the gas-phase dissociative electron attachment e⁻ + SnH2(AsH3) → SnH(AsH3) + H⁻ / r2SCAN-D4//ωB97X-D3(BJ) (remark: not checked against measurements) / thermochemical threshold at 0 K: 1.92 eV